With GGA-PBEsol, we obtain for boundary diffusion of Al in fcc Cu along the Σ11 (332)[11̄0] symmetric tilt boundary (remark: the same calculation in r2SCAN missed its lab check; may depend on the cell's width) a migration activation energy Em of interstitial(cy) Al parallel to [113̄] of 1.32 eV.